At the DFT (PBE) level, Cu (Fm-3m) shows a density of states within about 0.2 eV of the Fermi level of 0.297 states/eV per atom and a mean Fermi velocity of 10.92 10⁵ m/s.
According to r2SCAN meta-GGA, PtNiTe2 (R3m) has a density of states within about 0.2 eV of the Fermi level of 0.474 states/eV per atom and a mean Fermi velocity of 7.266 10⁵ m/s.
At the LAK level, Ca2Ag3Ga3 (Pm) (+3% (010) biaxial strain) shows a density of states within about 0.2 eV of the Fermi level of 0.443 states/eV per atom.
At the DFT (PBEsol) level, Ta2NbMoP4 (P3m1) shows a density of states within about 0.2 eV of the Fermi level of 0.316 states/eV per atom.
At the r2SCAN meta-GGA level, RuB2 (Pmmn) (uniaxial [001] strain of +2%) shows a density of states within about 0.2 eV of the Fermi level of 0.197 states/eV per atom, an energy relative to the unstrained cell of 7.186 meV/atom and a uniaxial stress, positive in tension of 12.50 GPa.
According to AM05, WMoN2 (P-3m1) (+3% uniaxial strain along [1-100]) has a density of states within about 0.2 eV of the Fermi level of 0.444 states/eV per atom and a mean Fermi velocity of 7.212 10⁵ m/s.
At the WC level, Rh2Cu (I4/mcm) (+0.5% (100) biaxial strain) shows a density of states within about 0.2 eV of the Fermi level of 1.528 states/eV per atom, a spin polarisation near the Fermi level of -5.38 % and a largest spin moment on one atom of 0.734 μB.
According to rSCAN, Mn6GaSnC2 (P4/mmm) has a density of states within about 0.2 eV of the Fermi level of 0.721 states/eV per atom, a spin polarisation near the Fermi level of -35.26 % and a largest spin moment on one atom of 2.838 μB.
At the DFT (PBEsol) level, Fe3Co2O5 (R-3m) shows a density of states within about 0.2 eV of the Fermi level of 0.861 states/eV per atom and a largest spin moment on one atom of 3.488 μB.
At the DFT (PBE) level, a sheet of Nb2Se3Te (+3% biaxial strain in its plane) shows a density of states within about 0.2 eV of the Fermi level of 0.868 states/eV per atom, an energy relative to the unstrained cell of 18.87 meV/atom and a mean in-plane stress, positive in tension of 2.861 N/m.
At the DFT (PBEsol) level, Li2HgSn (F-43m) (remark: doubtful) shows a density of states within about 0.2 eV of the Fermi level of 0.115 states/eV per atom.
At the r2SCAN meta-GGA level, TaWMoN3 (R3) (+0.75% (0001) biaxial strain) shows a density of states within about 0.2 eV of the Fermi level of 0.483 states/eV per atom, an energy relative to the unstrained cell of 2.291 meV/atom and a mean in-plane stress, positive in tension of 4.843 GPa.
At the DFT (PBEsol) level, FeCoNi (I4mm) (+2% (100) biaxial strain) shows a density of states within about 0.2 eV of the Fermi level of 1.111 states/eV per atom, a mean Fermi velocity of 2.614 10⁵ m/s, a spin polarisation near the Fermi level of -68.43 % and a largest spin moment on one atom of 2.611 μB.
According to DFT (PBE), ZrTiNbN3 (Imm2) (+1.6% (001) biaxial strain, out-of-plane dimension fixed) has a density of states within about 0.2 eV of the Fermi level of 0.427 states/eV per atom and a mean in-plane stress, positive in tension of 9.437 GPa.
At the DFT (PBEsol) level, Ca2Au2Pb (P4/mbm) shows a density of states within about 0.2 eV of the Fermi level of 0.398 states/eV per atom.
According to DFT (PBE), Sr2MnFeO6 (Fm-3m) (at a pressure of 7.5 GPa) has a density of states within about 0.2 eV of the Fermi level of 0.261 states/eV per atom and a largest spin moment on one atom of 2.768 μB.